First-principles data

monoclinic I8KSr2Y (P2/m) was studied in r2SCAN+rVV10, where its mean Bader charge on potassium atoms equals 0.82 e, its mean Bader charge on strontium atoms equals 1.56 e, its mean Bader charge on yttrium atoms equals 2.00 e and its mean Bader charge on iodine atoms equals -0.74 e.

Within r2SCAN+U, Ho2Fe2O7 (Fd-3m) is found to have a mean Bader charge on holmium atoms of 2.22 e, a mean Bader charge on iron atoms of 2.00 e and a mean Bader charge on oxygen atoms of -1.21 e.

Within r²SCAN, hexagonal AlCa6N5 (P6_3/mcm) is found to have a mean Bader charge on calcium atoms of 1.42 e, a mean Bader charge on aluminum atoms of 2.30 e and a mean Bader charge on nitrogen atoms of -2.16 e.

tetragonal AlNi7P2 (I4/mmm) was studied in r²SCAN, where its mean Bader charge on nickel atoms equals -0.18 e, its mean Bader charge on aluminum atoms equals 1.99 e and its mean Bader charge on phosphorus atoms equals -0.36 e.

Within r²SCAN, monoclinic AuF6Zn (P2_1/c) is found to have a mean Bader charge on zinc atoms of 1.59 e, a mean Bader charge on gold atoms of 1.93 e and a mean Bader charge on fluorine atoms of -0.59 e.

monoclinic Ru2SnY2 (C2/c) was studied in r²SCAN, where its mean Bader charge on yttrium atoms equals 1.61 e, its mean Bader charge on ruthenium atoms equals -1.38 e and its mean Bader charge on tin atoms equals -0.46 e.

Within r²SCAN, tetragonal Nb2Ta2Tc (I4/mmm) is found to have a mean Bader charge on tantalum atoms of 0.47 e, a mean Bader charge on niobium atoms of 0.07 e and a mean Bader charge on technetium atoms of -1.08 e.

trigonal Ga6La2Sn (P-3m1) was studied in r²SCAN, where its mean Bader charge on lanthanum atoms equals 1.35 e, its mean Bader charge on gallium atoms equals -0.41 e and its mean Bader charge on tin atoms equals -0.23 e.

Within r²SCAN, rhombohedral Hf3Nb3Sn2 (R32) is found to have a mean Bader charge on hafnium atoms of 0.88 e, a mean Bader charge on niobium atoms of -0.01 e and a mean Bader charge on tin atoms of -1.31 e.

Within r²SCAN, tetragonal GeMn2Ta (I4/mmm) is found to have a mean Bader charge on manganese atoms of 0.21 e, a mean Bader charge on tantalum atoms of 0.53 e and a mean Bader charge on germanium atoms of -0.94 e.

orthorhombic H2IRbS (Pmma) was studied in r2SCAN+rVV10, where its mean Bader charge on rubidium atoms equals 0.84 e, its mean Bader charge on hydrogen atoms equals 0.04 e, its mean Bader charge on sulfur atoms equals -0.17 e and its mean Bader charge on iodine atoms equals -0.75 e.

Within r2SCAN+rVV10, hexagonal Ge3O9Sb2 (P6_3/m) is found to have a mean Bader charge on germanium atoms of 2.52 e, a mean Bader charge on antimony atoms of 2.09 e and a mean Bader charge on oxygen atoms of -1.30 e.